Computed values

When AgZnFeF6 (P-31c) is calculated with HSE06 hybrid DFT, the calculated band gap is 3.32 eV.

When MgGeSe2 (P-3m1) is calculated with HSE06 hybrid DFT, the calculated band gap is 1.35 eV.

When NaAlVF₆ (P3̄1c) is calculated with HSE06 hybrid DFT, the calculated band gap is 4.31 eV.

We ran HSE06 hybrid DFT on CsLaSe₄ (P4/nbm) and found that its calculated band gap is 1.61 eV.

We ran HSE06 hybrid DFT on CuV6O15 (P-1) and found that its calculated band gap is 0.51 eV.

We ran HSE06 hybrid DFT on Li2TaNbO6 (P4mm) and found that its calculated band gap is 3.56 eV.

When ZrAsSe (Immm) is calculated with r2SCAN meta-GGA, the calculated band gap is 0.00 eV.

We ran HSE06 hybrid DFT on BaH₂Te₂O₈ (P2₁/c) and found that its calculated band gap is 4.32 eV.

We ran HSE06 hybrid DFT on CsRbNaF3 (P21/m) and found that its calculated band gap is 7.57 eV.

We ran r2SCAN meta-GGA on CaPt₂In₇ (I4/mmm) and found that its calculated band gap is 0.00 eV.

We ran r2SCAN meta-GGA on LiMnTeO₆ (P312) and found that its calculated band gap is 0.00 eV.

When Cd(H₂PO₃)₂·H₂O (P1̄) is calculated with HSE06 hybrid DFT, the calculated band gap is 6.98 eV.

We ran r2SCAN+U on Ba₂Cu₃O₄Cl₂ (I4/mmm) and found that its calculated band gap is 0.49 eV.

We ran HSE06 hybrid DFT on W₂MoSe₆ (P3m1) and found that its calculated band gap is 1.49 eV.

When Ba2HoUO6 (I4/m) is calculated with HSE06 hybrid DFT (remark: 4f levels left out), the calculated band gap is 4.03 eV.

When NbPS₆ (I4₁/acd) is calculated with HSE06 hybrid DFT, the calculated band gap is 1.27 eV.

When ordered USe₁.₅S₀.₅ (C2/m) is calculated with HSE06 hybrid DFT, the calculated band gap is 1.82 eV.

When MgZn₂MnO₄ (I4̄2m) is calculated with HSE06 hybrid DFT, the calculated band gap is 2.28 eV.

When Ta2Ni2GeSi (Pmc21) is calculated with r2SCAN meta-GGA, the calculated band gap is 0.00 eV.

We ran r2SCAN+rVV10 on Sc2SI2 (R-3m) and found that its calculated band gap is 0.00 eV.

When ordered Cs₀.₅K₀.₅Po (P6̄m2) is calculated with HSE06 hybrid DFT, the calculated band gap is 0.59 eV.

When Rb₃Tl(SeO₄)₂ (P3̄m1) is calculated with HSE06 hybrid DFT, the calculated band gap is 4.83 eV.

We ran HSE06 hybrid DFT on Cs2AgICl6 (I4/mmm) and found that its calculated band gap is 0.50 eV.

When Tl₂MnBr₃F (Immm) is calculated with r2SCAN+U+rVV10, the calculated band gap is 2.38 eV.

We ran HSE06 hybrid DFT on Bi3Te2S (P-3m1) and found that its calculated band gap is 0.06 eV.

When NiPt₃ (P4/mmm) is calculated with HSE06 hybrid DFT, the calculated band gap is 0.00 eV.

When CsTlZnF₄ (P2₁/m) is calculated with HSE06 hybrid DFT, the calculated band gap is 4.68 eV.

We ran HSE06 hybrid DFT on AuGaSe₂ (Cc) and found that its calculated band gap is 1.83 eV.

When C₇H₁₄Cl₂N₄O₂Zn (P1̄) is calculated with r2SCAN+rVV10, the calculated band gap is 4.69 eV.

We ran HSE06 hybrid DFT on Pa2ZrSe6 (C2/m) and found that its calculated band gap is 1.22 eV.

When RbPoS₃ (P1̄) is calculated with HSE06 hybrid DFT, the calculated band gap is 1.60 eV.

We ran HSE06 hybrid DFT on Mg4ZnO4(OH)2 (P-3m1) and found that its calculated band gap is 5.21 eV.